crystal & space group & case & theory & remark & result \\
\hline
TaCrGe & - & (10-10) film, about 12 Å thick (on the ordered crystal's own axes) & HISS & - & calculated bandgap 0.00 eV \\
Al$_{6}$CaPt$_{4}$ & P-6m2 & In on the Al site ($\mathrm{In_{Al}}$) (5-fold site), 1 out of 18 & TM & doubtful: it includes the strain energy of another functional's geometry & substitution energy E$_{sub}$ 0.95 eV \\